| crystal | case | method | remark | calculated mean energy of the Ce f level in the gap (above the valence band edge) [eV] | calculated bottom of the Ce f level in the gap (above the valence band edge) [eV] | calculated top of the Ce f level in the gap (above the valence band edge) [eV] | filling of the Ce f level in the gap [%] | share on Ce of the Ce f level in the gap [%] |
|---|---|---|---|---|---|---|---|---|
| rutile GeO2 (P42/mnm) with Ce on 2.08% of the Ge sites (7.5×10²⁰ cm⁻³) | periodic array of neutral dopants, at the undoped r2SCAN lattice, site symmetry mmm, no spin-orbit coupling | TASK on r2SCAN geometries | not checked against measurements; another form is close in energy, and other methods may prefer it | 3.05 | 2.84 | 3.19 | 0.0 | 98 |